With HSE06 on r2SCAN geometries, we obtain for an In atom (neighbours O at 2.09, 2.10, 2.10, 2.14 and 2.23 Å; nearest metal Zn at 2.93 Å; 3.35 Å from the defect) at interstitial H (charge 0; as H on metal; nearest metals Zn at 1.8 Å, Ga at 3.1 Å, Zn at 3.2 Å, In at 3.2 Å and In at 3.3 Å) in reduced-density amorphous InGaZnO4 (ρ = 5.24 g cm⁻³) (remark: a learned potential made the glass; this method's Ga and In couplings were 30 to 70% too small in two measured radicals; the isotropic part lacks core polarization; this form is never the stable one in HSE06) an isotropic part of the ¹¹⁵In hyperfine tensor of -14.9 MHz, a principal value of A(¹¹⁵In) with the smallest magnitude of -14.6 MHz, a ¹¹⁵In hyperfine coupling tensor principal component (intermediate in magnitude) of -14.8 MHz and a ¹¹⁵In A-tensor principal value (largest by absolute value) of -15.4 MHz.